Calculated properties

| Compound | Case | Functional | Remark | Quadrupole coupling C_Q of ¹⁷O [MHz] | Field-gradient asymmetry η |
|---|---|---|---|---|---|
| InGaZnO₄ in the amorphous state | O atom (bonded to 1 In, 2 Ga and 1 Zn; 3.54 Å from the defect) at interstitial H (charge +1; as a hydroxyl; nearest metals Ga at 2.3 Å, Ga at 2.4 Å, Zn at 2.6 Å, Zn at 2.6 Å and Ga at 2.9 Å) | DFT-r2SCAN | such values missed their lab check; a learned potential made the glass | -3.48 | 0.56 |